Simulation summary

[r2SCAN+rVV10 with HSE06 band edges] HgGa4As4Se [No. 160], substitutional N impurity at the Se site: transition level above valence band (0/-1) = 0.02 eV, transition level below conduction band (0/-1) = 0.96 eV
[r2SCAN with HSE06 band edges] SrMgSbF [No. 129], antisite F on the Sb sublattice: transition level above valence band (+2/+1) = 0.70 eV, transition level below conduction band (+2/+1) = 0.98 eV, transition level above valence band (+1/0) = 0.91 eV, transition level below conduction band (+1/0) = 0.78 eV